First-principles data

- orthorhombic ordered Ba₀.₅Sr₀.₅O₂ in Cmmm, (100) biaxial strain, ε = +0.5%: RS-DDH calculated lowest direct band-gap energy E_dir 5.491 eV
- orthorhombic Cs₂PbBrI₃ in Immm, (001) in-plane biaxial strain of +1.6%, no out-of-plane cell relaxation: DFT-r2SCAN (remark: without LO-TO splitting) highest phonon wavenumber at q = 0 (without LO–TO splitting) 90 cm⁻¹
- tetragonal Hf₂V in P4/nmm: DFT-HSE06 near-Fermi-level density of states (DOS, window half-width ≈ 0.4 eV) 0.786 states/eV per atom
- PtAlSi in F-43m, on the lattice of PtGaSi: DFT-HSE06 calculated E_gap 0.00 eV
- orthorhombic Ca₂FeO₃ in Immm: DFT-HSE06 (remark: doubtful) Debye temperature from elastic constants 559.5 K
- MoAg3 in Pmmm: PET-OMat-S (machine-learned potential) enthalpy of formation 0.44 eV per atom
- cubic TiOs₂Sn in Fm-3m: DFT (LDA) volume 15.2 Å³ per atom
- orthorhombic RePt₅ in Cmmm: SOGGA enthalpy of formation -0.04 eV per atom